Simulation summary

* m-hafnium oxide, V_{O}–Sn_{Hf} center, charge -1, spin 1/2, on the O site with 3 Hf at a mean 2.08 Å, about C1 symmetry, nucleus: O with 3 Hf at 2.08 to 2.14 Å, 2.89 Å from the atom with the most spin: DD-PBE0 on HSE06 geometries ¹⁷O isotropic hyperfine coupling constant -18.1 MHz, A_dip(¹⁷O) (A∥ = A_iso + 2A_dip) -2.41 MHz, quadrupolar coupling constant χ of oxygen-17 2.00 MHz, Voronoi atomic spin population ρ 0.031 electrons
* near-interface N dangling bond back-bonded to two Si and one Al for Si3N4 on polar Al0.25Ga0.75N faces, 1.2 Å into the amorphous Si3N4 from interface 1, the metal face, (0001), of Al0.25Ga0.75N against Si3N4, total charge 0, reaction: N-H + H′2 → N-H′ + HH′: r2SCAN + harmonic transition-state theory (remark: one path at one site in one model; an end point may not be fully relaxed; more than one step, with one saddle converged; only H's modes are counted; no tunnelling; not checked against measurements) kf,H/kf,D at 125 °C 4.2, kf,H/kf,D at 400 °C 2.8
* low-density a-InGaZnO4 (ρ = 5.53 g/cm³), O atom (bonded to 2 In, 1 Ga and 1 Zn at 1.89 to 2.16 Å), defect-free quenched configuration #4: LAK on r2SCAN geometries (remark: such values missed their lab check; a learned potential made the glass) nuclear quadrupole coupling constant C_Q of ¹⁷O 0.72 MHz
* C-doped monoclinic Hf0.5Zr0.5O2 (P21/c) with 3.12% of cation sites substituted, cell and ions relaxed to zero stress, single Zr16Hf15CO64 SQS cell: HSE06 (remark: not checked against measurements) computed VBM–CBM gap (counting any defect levels) 5.42 eV
* c-silicon, Se_{Si}–N_{Si} center, 0 charge state, C_3v configuration: HSE06 at r2SCAN's lattice mean N–Si distance over 3 neighbors of the defect N atom in a 64-site cell with one k-point 1.834 Å
* O(2×2)/Ru(0001) surface with hcp-site O at 1/4 ML coverage, O atom (bonded to S, and to Ru of the surface) of intact adsorbed MeSO3H, surface coverage 0.99 nm⁻²: r2SCAN on r2SCAN+rVV10 geometries (remark: at best metastable, as a reacted form is lower) ground-state Bader charge of O -1.34 e, atoms-in-molecules (AIM) charge on O with the core vacancy present and its charge counted -0.78 e, adsorbate Bader electron gain in the core-hole state (overstates charge transfer) 0.26
* wurtzite ZnO with Ca on 8.33% of the cation sites, (0001) film at 0% biaxial strain, one quasi-random Zn44Ca4O48 cell, single domain: LDA (remark: not checked against measurements) 33 component of the piezoelectric stress tensor e 1.47 C m⁻², 31 component of the piezoelectric stress tensor e -0.67 C m⁻², 15 component of the piezoelectric stress tensor e -0.50 C m⁻², effective piezoelectric stress coefficient e31,f of a clamped film -1.56 C m⁻²
* hydroxylated α-cristobalite SiO2(101) with 4.9 single silanols per nm², reaction O-H* + Sb(OEt)3 → O-Sb(OEt)2* + EtOH (first ligand exchange), surface supercell of 1.63 nm²: rev-vdW-DF2//r2SCAN+rVV10 (remark: r2SCAN+rVV10 missed its lab check on barriers; a lower path may exist) activation energy from the adsorbed state 0.52 eV, ETS relative to separated reactants -0.66 eV, energy barrier of the reverse surface reaction, from adsorbed products 0.79 eV, maximum uphill energy along the full pathway through desorption, from any state to any later one 0.79 eV
* one gallium atom on an unsupported, defect-free monolayer of InSe: r2SCAN+rVV10 (remark: this method missed its lab check; may not be converged) E_bind at the most favourable binding site, free-atom reference, positive when bound 1.03 eV, transition-state energy for penetration relative to the free atom 0.08 eV, energy change on moving one Ga atom from the bulk to its most stable site 2.00 eV, E_f of the penetration transition state (μ_Ga = bulk Ga) 3.11 eV
* 4H-SiC [P63mc], Ge migration by the vacancy mechanism, path: the lowest for long-range travel within one plane, on Si's site, paired with a vacancy of Si, charge -2: HSE06 (remark: a rival form or path lies close; the pair may not be bound; the supercell may bias an open shell's anisotropy; not checked against measurements) strain derivative of the migration barrier for biaxial strain in the (001) plane (tensile positive) 44 meV/%, lower limit over orientations of the slope of hopping barrier versus tensile strain, uniaxial loading along [100] -72 meV/%, highest change in migration barrier per unit tensile strain over all orientations, uniaxial stress along [100] 179 meV/%
* dissociative ionization of gaseous AsOCl into AsO + Cl⁺ + 2 e⁻ by electron impact: ωB97M-V//ωB97X-D3(BJ) (remark: not checked against measurements) thermochemical reaction threshold ΔE(0 K) 16.42 eV
* Li–Xe pair (neutral atoms, isolated), lowest-lying state found, unrestricted orbitals: scalar-relativistic r2SCAN difference between the numbers of majority- and minority-spin electrons at 0.35 Å 1, difference between the numbers of majority- and minority-spin electrons at 0.4 Å 1, difference between the numbers of majority- and minority-spin electrons at 0.45 Å 1, difference between the numbers of majority- and minority-spin electrons at 0.5 Å 1, difference between the numbers of majority- and minority-spin electrons at 0.6 Å 1, difference between the numbers of majority- and minority-spin electrons at 0.7 Å 1
* pristine W(110), Cl atom (bonded to 3 W of the surface; one of 3 alike) of reacted Si(nPr)Cl3 (split into C3H7Si (on W) and 3 × Cl (on W)), surface coverage 0.88 nm⁻²: r2SCAN ΔSCF on r2SCAN+rVV10 geometries (remark: its lab check passed, but had no case like this; other products may be lower) Cl 2p3/2 core-level binding energy (CLBE, Fermi-level reference, aligned to one measured peak) 199.62 eV
* amorphous In-Ga-Zn oxide (In:Ga:Zn = 3:1:1), O atom (bonded to 3 In and 1 Zn at 1.96 to 2.26 Å), defect-free, quenched sample 1: LAK on r2SCAN geometries (remark: such values missed their lab check; a learned potential made the glass) nuclear quadrupole coupling constant C_Q of ¹⁷O -2.16 MHz
* rutile titanium dioxide [P4_2/mnm], V_{Ti}, charge -1, spin 1/2, about C1 symmetry, nucleus: Ti with 6 O at 1.77 to 2.14 Å, 2.88 Å from the atom with the most spin: DD-PBE0 on HSE06 geometries (remark: this charge is never the stable one; the state is in doubt) A_iso(⁴⁷Ti) 1.70 MHz, anisotropic HFCC b(⁴⁷Ti) in A∥ = A_iso + 2b -0.19 MHz, quadrupole coupling constant eQV_zz/h for titanium-47 -34.8 MHz, Voronoi atomic spin population ρ 0.000 electrons
* OCH3⁻ formation from CF3OCH3 by gas-phase DEA with loss of neutral CF3, parent molecule: methyl trifluoromethyl ether: B2GP-PLYP-D3(BJ)//ωB97X-D3(BJ) (remark: not checked against measurements) thermochemical reaction threshold ΔE(0 K) 2.86 eV